a learned potential, Reuss's bound at 300 K, on a structure that the potential relaxed and DFT didn't gives NiIn in Pm-3m a Reuss-averaged bulk modulus BR at 300 K (ML potential) of 123.8 GPa.
PET-OMAD, Reuss's bound at 300 K (on a structure that the potential relaxed and DFT didn't) gives Zr2GeAs in Cmcm a Reuss-averaged bulk modulus BR at 300 K (ML potential) of 120 GPa.